Within DFT-r2SCAN, H at the Ir(111)/TaN(0001) coincidence interface with Ta-terminated WC-type TaN (one impurity atom per 1.02 nm², near-coincidence match of 16:13 surface cells, in-plane rotation 13.9°, misfit accommodated by straining TaN 2.7% and 2.7%) (remark: this method missed its lab check; an idealized interface, with no sites tried inside the TaN; the host has moments that may be an artifact; the conductor would break within itself first) is found to have a Rice-Wang strengthening energy per solute atom (positive = strengthening, negative = embrittling), solute remaining on the TaN surface of -1.25 eV and an areal change in work of separation caused by the solute (negative if embrittling), solute on the TaN fracture surface of -0.20 J/m^2. Within transition-state theory on r²SCAN+rVV10 (no better than guessing on published processes), the initial uptake of bis(ethylcyclopentadienyl)ruthenium after the inhibitor butylphosphonic acid (100 Pa; a layer with a one-molecule gap in each cell wherever it stays, which leaves SiOCH with none) on bare Ru(0001) against SiOCH (modelled by methylated amorphous SiO2 with 2.8 Si-CH3 and 1.4 OH per nm²) (partial pressure of the precursor: 10 Pa) (remark: this method missed its lab check on sticking probabilities; first steps on ideal surfaces, not a film's selectivity; one patch of a glass that a learned potential made; the limits are for a further step that takes 1 s or no time; the slab may have a lower form; this approach missed its lab check on selectivity; uptake on Ru(0001) is rough; uptake on SiOCH may be too high) is found to have a lower limit of log10 of the uptake-rate ratio Ru(0001)/SiOCH at 150 °C of -0.8 and an upper bound for the uptake rate on Ru(0001) relative to that on SiOCH, as log10, at 150 °C of 3.1. Within r²SCAN+rVV10, a freestanding (101)-oriented tetragonal Hf0.5Zr0.5O2 (P42/nmc) thin film with a thickness of 3 cation layers (orientation referred to a 3.6 Å × 3.6 Å × 5.2 Å cell, cation planes alternately Hf and Zr, 4 surface O per 45 Å² on each face replaced with 2 F apiece) (remark: not checked against measurements; the film left that phase as it relaxed, and what it became depends on the search; the phase may yet survive in DFT) is found to have a slab excess energy over the bulk crystal and isolated HF and H2O at 0 K, divided by the combined area of both faces of -1.023 J/m^2, an E_rel w.r.t. bulk monoclinic P21/c, HF(g) and H2O(g) at 0 K of -385.0 meV per cation, a substitution energy per O replaced with 2 F, relative to the clean slab, with HF as reactant and H2O as by-product (negative if exothermic) of -1.771 eV and a size of the vacuum-level shift from one face to the other of 0.90 eV. HfO2 in the tetragonal P42/nmc structure with Ca replacing 3.12% of the cations, charge-balanced by vacancies on 1.56% of the O sites (zero stress, one Hf31CaO63 special quasirandom structure (SQS)) was studied in DFT-r2SCAN (remark: not checked against measurements; the tetragonal cell is distorted, and is tetragonal only on average; the atoms moved further after the cell was relaxed, which leaves some stress), where its shortest axis of the pseudocubic unit cell equals 5.074 Å, its intermediate pseudo-cubic cell parameter equals 5.074 Å and its long-axis lattice parameter of the pseudocubic cell equals 5.190 Å. An O atom (bonded to 2 In and 3 Zn; 3.15 Å from the defect) at interstitial H (charge -1; as H on metal; nearest metals Zn at 1.7 Å, In at 1.9 Å, In at 2.9 Å, Zn at 3.1 Å and In at 3.5 Å) in amorphous oxide with a metal composition of In:Ga:Zn = 5:1:3 was studied in LAK on r²SCAN geometries (remark: such values missed their lab check; a learned potential made the glass; usually not the lowest form at this charge; includes a lasting rearrangement of the glass), where its C_Q(¹⁷O) equals 1.80 MHz. Within DFT-r2SCAN, interstitial As (As_i) in CuAu-I ordered GaInAs2 (alternating In and Ga (001) planes (real alloy largely random), charge state +1) is found to have a Bader charge on a single In atom at 3.7 Å from the defect centre of 0.74 e, an average Bader charge of 2 In atoms 4.1 Å from the defect center of 0.70 e, a Bader charge on a single Ga atom at 4.2 Å from the defect centre of 0.69 e, an average Bader charge of 2 In atoms 4.3 Å from the defect center of 0.71 e, a Bader charge on a single Ga atom at 4.4 Å from the defect centre of 0.68 e and an average Bader charge of 2 In atoms 4.5 Å from the defect center of 0.71 e. Within DFT (LDA), antipolar orthorhombic (Pbca) HfO2 with Mg on 3.12% of the cation sites and compensating vacancies on 1.56% of the O sites (clamped to the polar phase's (111) plane at 0% biaxial strain, in its own lowest orientation, one quasi-random Hf31MgO63 cell) (remark: not checked against measurements) is found to have a total energy relative to the ferroelectric orthorhombic (Pca2_1) film of -14.2 meV per formula unit. Within rev-vdW-DF2//r²SCAN+rVV10, the ligand transfer F* + SiHCl(CH3)2 → Cl* + SiHF(CH3)2, which hands Cl to a top Si atom (originally bonded to 3 O and 1 F) on amorphous SiO2 with 4.1 F per nm² (1.45 nm² cell) (remark: r2SCAN+rVV10 missed its lab check on barriers; one patch of a glass that a learned potential made) is found to have an activation barrier relative to the adsorbed state of 1.72 eV, a transition state energy with respect to the separated reactants of 1.32 eV, a transition-state energy relative to the adsorbed products of 1.34 eV and an effective activation energy Ea,eff (largest uphill climb from any state to a later one, desorption included) of 1.72 eV. Within r²SCAN+rVV10, wurtzite Zn0.67Mg0.33O with Li on 8.33% of the cation sites and compensating vacancies on 4.17% of the O sites (stress-free, one quasi-random Zn28Mg16Li4O46 cell, single domain) (remark: not checked against measurements) is found to have a stiffness tensor element c11 of 177 GPa, a stiffness tensor element c12 of 104 GPa, a stiffness tensor element c13 of 92 GPa, a stiffness tensor element c33 of 161 GPa and a stiffness tensor element c44 of 39 GPa. Pd at the W position (PdW) in 2H-WSe2 (using elemental reference phases for the atomic chemical potentials) was studied in DFT-HSE06 (remark: a hybrid suits this metal reservoir poorly; not checked against measurements), where its defect formation enthalpy with the Fermi energy at midgap equals 3.70 eV, its energetically most favorable charge state, Fermi level halfway between VBM and CBM equals -1 e, its defect formation energy at the valence band maximum (q = +1) equals 3.52 eV, its defect formation energy at the valence band maximum (q = 0) equals 3.72 eV, its defect formation energy at the valence band maximum (q = -1) equals 4.46 eV and its defect formation energy at the valence band maximum (q = -2) equals 5.90 eV. Within r²SCAN+rVV10, Hf0.25Zr0.75O2, polar orthorhombic Pca21 structure, O sublattice 6.25% vacant with no charge compensation (zero stress, one Zr24Hf8O60 special quasirandom structure (SQS)) (remark: not checked against measurements) is found to have an a-axis lattice parameter of 5.254 Å, a unit-cell edge b of 5.053 Å and a lattice constant c of 5.043 Å. Within transition-state theory on rev-vdW-DF2//r²SCAN+rVV10, the ligand transfer Cl* + HCOOH → HCOO* + HCl, which hands HCOO to a top Co atom (originally bonded to 5 Cl) on CoCl2(10-14) (1.49 nm² cell) (remark: r2SCAN+rVV10 missed its lab check on barriers; the products lie above the transition state) is found to have a log10 of the rate per empty site in s⁻¹ for gas-phase reactant at 1 Torr crossing the barrier at 150 °C of -1.0, a log10 of the rate per empty site in s⁻¹ for gas-phase reactant at 1 Torr crossing the barrier at 250 °C of -0.6, a log10 of the rate per empty site in s⁻¹ for gas-phase reactant at 1 Torr crossing the barrier at 350 °C of -0.4, a log10 of the rate constant (s⁻¹) from the adsorbed state at 150 °C of 2.5, a log10 of the rate constant (s⁻¹) from the adsorbed state at 250 °C of 4.3 and a log10 of the rate constant (s⁻¹) from the adsorbed state at 350 °C of 5.6. Within ωB97M(2)//PBE0-D3(BJ), the gas-phase reaction HfCl3(OEt) → HfHCl3 + MeCHO (remark: not checked against measurements) is found to have a 298 K reaction enthalpy of 270.3 kJ/mol. Within transition-state theory on optB88-vdW//r²SCAN+rVV10, the reaction [C5H4N]* + Ru(EtCp)2 → EtCp* + [C5H4N]Ru(EtCp)* (Ru(EtCp)2 = bis(ethylcyclopentadienyl)ruthenium) at a full inhibitor layer of pyridine (bound by pyridine → C5H4N* + ½ H2; 4.7 per nm²), less one molecule per cell, on bare W(110) (1.48 nm² cell, gas at 10 Pa) (remark: not checked against measurements; from a constrained structure, not a true saddle; with estimated vibrations) is found to have a log10(k/s⁻¹) from the adsorbed state at 250 °C of -22.4. Hf0.75Zr0.25O2, polar orthorhombic Pca21 structure, O sublattice 1.56% vacant with no charge compensation (at zero stress, single quasirandom Hf24Zr8O63 supercell without domain walls, tensor axes: 1 long axis, 3 along P (P = 0 in fluorite)) was studied in r²SCAN+rVV10, where its clamped-ion term e33^(0) equals 0.64 C m⁻², its internal-strain contribution to the piezoelectric constant e33 equals -2.26 C m⁻² and its clamped-ion elastic constant C33 equals 438 GPa. Within PBE0-D3(BJ)//ωB97X-D3(BJ), the gas-phase dissociative ionization e⁻ + Ni(EtCp)F → NiF⁺ + EtCp + 2 e⁻ (remark: not checked against measurements) is found to have a thermodynamic threshold energy at 0 K of 12.75 eV. The reaction Hf(NMe2)4 → Hf(NMe2)3* + NMe2* (Hf(NMe2)4 = tetrakis(dimethylamido)hafnium) at a full inhibitor layer of acetylacetone (enol) (bound by Hacac → C5H7O2* + ½ H2; 2.4 per nm²) on bare Pt(111) surface (1.67 nm² surface unit cell) was studied in optB88-vdW//r²SCAN+rVV10 (remark: not checked against measurements; from a constrained structure, not a true saddle; other bonds change too; the inhibitors move aside, over an unknown barrier), where its ETS relative to the separated reactants equals 0.53 eV, its activation energy from the adsorbed state equals 1.56 eV and its change in transition-state energy on inhibition, inhibited minus uninhibited, most favourable site on each surface equals 3.20 eV. Within LAK on r²SCAN geometries, an O atom (bonded to 2 Ga and 1 Zn; 1.68 Å from the defect) at interstitial H (charge -1; as a hydroxyl; nearest metals Zn at 2.6 Å, Ga at 2.7 Å, In at 2.7 Å, Zn at 2.8 Å and Ga at 2.8 Å) in InGaZnO4 in the amorphous phase (remark: such values missed their lab check; a learned potential made the glass; metals trap two of the electrons, and in HSE06 such forms are almost never as stable as charge +1) is found to have a C_Q(¹⁷O) of 3.76 MHz. gas-phase negative ion formation via e⁻ + ClO2F → ClO2 + F⁻ was studied in B2GP-PLYP-D3(BJ)//ωB97X-D3(BJ) (remark: not checked against measurements), where its thermodynamic threshold energy at 0 K equals -1.36 eV. Within HSE06 on r²SCAN geometries, a Ga atom (bonded to 4 O; to 5 O without the defect; 2.30 Å from the defect) at an O vacancy (charge 0; the missing O was bonded to 3 Ga; nearest metals Ga at 1.4 Å, Ga at 1.5 Å, Ga at 2.3 Å, Ga at 3.2 Å and Ga at 3.6 Å) in Ga2O3 in the amorphous phase (remark: such values missed their lab check; a learned potential made the glass) is found to have a ⁷¹Ga quadrupole coupling C_Q (eQV_zz/h) of -26.6 MHz. fcc Cu symmetric tilt Σ5 (210)/[001] GB with Ti solute (on a Cu site at a distance of 1.1 Å from the grain boundary plane, 1 solute atom per 0.86 nm² of boundary) was studied in DFT-r2SCAN (remark: this method missed its lab check), where its impurity segregation energy with respect to the substitutional position in bulk Cu (negative = attractive) equals 0.09 eV. Zr at the Si position (ZrSi) in β-Si3N4 (space group #176) (ground-state configuration in each charge state) was studied in DFT-r2SCAN (remark: the supercell may bias an open shell's anisotropy; not checked against measurements), where its gradient of formation energy against tensile biaxial strain, (001) plane, charge -1, p-type limit (EF at VBM) equals -289 meV/%, its dE_f/dε for uniaxial stress ∥ [100] (ε > 0 in tension, q = -1, EF = E_VBM, min. over orientations) equals -168 meV/% and its upper limit over orientations of the formation energy vs. tensile strain slope, uniaxial stress along [100], charge -1, Fermi energy at the valence band edge equals -34 meV/%. a ferroelectric Pca2_1 ZrO2(001) film sandwiched between Zr(0001) electrodes under short-circuit conditions (8 cation planes thick, hcp Zr strained to fit the film, abrupt single-domain model, polarization counted from cubic fluorite, planes counted from the interface that the polarization points away from) was studied in r²SCAN+rVV10 (remark: not checked against measurements; the electrode is strained by up to 6.2%; an electrode reconstructed), where its polar cation–anion offset (out of plane, cation plane no. 2) equals 0.29 Å, its polar cation–anion offset (out of plane, cation plane no. 3) equals 0.29 Å, its polar cation–anion offset (out of plane, cation plane no. 4) equals 0.29 Å, its polar cation–anion offset (out of plane, cation plane no. 5) equals 0.28 Å, its polar cation–anion offset (out of plane, cation plane no. 6) equals 0.28 Å and its polar cation–anion offset (out of plane, cation plane no. 7) equals 0.19 Å. Within PBEsol ΔSCF on r²SCAN+rVV10 geometries, an N atom (bonded to N and C, and to Al of the surface) of intact adsorbed benzotriazole on non-crystalline Al2O3 carrying 7.2 OH per nm² of surface (surface concentration Γ = 0.90 nm⁻²) (remark: not checked against measurements; one small patch, and a learned potential made the glass; the surface is metastable, as it has a lower form) is found to have a core-level N 1s binding-energy shift (relative to N bonded to N and C in gaseous benzotriazole) of 0.23 eV. Within r²SCAN-D4//ωB97X-D3(BJ), gaseous Ga(OAc)3 (name: tris(acetato)gallium) (remark: not checked against measurements) is found to have an ionisation energy (vertical) of 9.63 eV, an IE_ad (rearranged cation structure) of 9.28 eV, an adiabatic EA (anion rearranges during geometry optimization) of 0.52 eV and an E(neutral) − E(anion) at the rearranged anion geometry of 3.14 eV. Within r²SCAN with HSE06 band edges, interstitial O in CaF2 (space group Fm-3m) (remark: a lower state may be missing; the guest may have taken a host atom's site) is found to have a zero-phonon line (ZPL) for hole capture at q = -2 of 5.06 eV, a structural relaxation energy after a defect of charge -2 captures a hole of 1.62 eV, an average vibrational quantum for hole capture by a center of charge -2 of 42 meV, a Huang–Rhys factor (lower bound) for hole capture in the -2 charge state of 38.9, a classical hole capture barrier (q = -2) of 1.82 eV and a 300 K emission peak width (FWHM) for capture of a VBM hole by the -2 charge state of 0.75 eV. A defect pair of Sn at the Hf position and the O vacancy (SnHf–VO) in m-HfO2 (O site type: 3 × Hf at mean 2.08 Å, spin polarization 1 μB at q = +1 and 0 μB at q = 0) was studied in r²SCAN + one-dimensional multiphonon theory with HSE06 coupling (remark: one charge is never the lowest (negative U); the host also self-traps holes; such values missed their lab check badly, and real capture can be far faster), where its σp(T = 300 K) for direct multiphonon capture of a hole at a defect of charge 0 equals 1e-16 cm². gaseous Ru(chd)(CO)2 (name: dicarbonyl(1,3-cyclohexadiene)ruthenium) was studied in ωB97X-D3(BJ), where its ZPE correction equals 3.905 eV. The reaction O2 → O* + O* (dissociative adsorption) on bare Rh(111) (0.99 nm² cell) was studied in r²SCAN+rVV10 (remark: not checked against measurements; r2SCAN+rVV10's magnetism here may be an artefact), where its adsorption energy prior to reaction, negative for binding equals -1.66 eV and its overall reaction energy, from the separated reactants to the product equals -4.45 eV. scission of AlH3F* into AlH2F* and H* on γ-TiAl(110) terminated by Al was studied in harmonic transition-state theory on RPBE//rev-vdW-DF2 (remark: a bond is so stretched that an adsorbate may be little more than its pieces), where its log10 kf(200 °C) in s⁻¹ equals 10.4, its log10 kf(300 °C) in s⁻¹ equals 10.9, its log10 kf(400 °C) in s⁻¹ equals 11.2 and its log10 of the reverse rate constant in s⁻¹ at 300 °C, per site at unit coverages equals 9.3. Within transition-state theory on RPBE//r²SCAN+rVV10, the reaction SiH2Cl2(g) → SiH2Cl* + Cl* (dissociative adsorption; SiH2Cl goes to the P atom and Cl to the Si atom) at the two atoms of one dimer (bare Si and bare P) on 2×1-reconstructed Si(001), otherwise H-terminated (surface cell area 2.36 nm²) (remark: r2SCAN+rVV10 missed its lab check on barriers; a barrierless path may exist) is found to have a base-10 logarithm of the per-site rate (s⁻¹, per free site) of barrier crossing from the gas at 1 Torr and 400 °C of -8.7, a base-10 logarithm of the per-site rate (s⁻¹, per free site) of barrier crossing from the gas at 1 Torr and 600 °C of -6.2, a base-10 logarithm of the per-site rate (s⁻¹, per free site) of barrier crossing from the gas at 1 Torr and 800 °C of -4.7 and a base-10 logarithm of the per-site rate (s⁻¹, per free site) of barrier crossing from the gas at 1 Torr and 1000 °C of -3.6. Within ωB97M-V/C-PCM//B3LYP-D4, Si–N bond rupture upon H3PO4 attack on the silicon nitride model compound Si(NHSiH3)(NH2)2-NH2 in aqueous media (3 additional explicit H₂O, etchant at 1 mol L⁻¹, associative reaction path) (remark: this method missed its lab check) is found to have a complexation free energy at 25 °C (reactant complex minus separated reactants) of -7.2 kJ/mol, a Gibbs energy of activation Δ‡G for TS1 measured from the isolated reactants (formation of the Si-O bond, 25 °C) of 20.0 kJ/mol, a ΔG for forming the first intermediate, an adduct, from the separate reactants at 25 °C of 2.3 kJ/mol, a G(INT2, adduct) − G(separated reactants) at 25 °C of -51.9 kJ/mol, a Gibbs free energy change at 25 °C from the isolated reactants to the third transition state (transfer of hydrogen) of -29.2 kJ/mol and a G_rel of the 3rd intermediate (adduct, T = 25 °C, zero at isolated reactants) of -30.3 kJ/mol.